Computed values

[TASK] Si vacancy near the SiO2/4H-SiC(1-100) interface, 0.2 Å into 4H-SiC from interface 2, site bonded to 3 C + 1 O (remark: one site in one model; one charge is only metastable; the same calculation in HSE06 missed its lab check): -3/-4 CTL referenced to the 4H-SiC VBM = 3.37 eV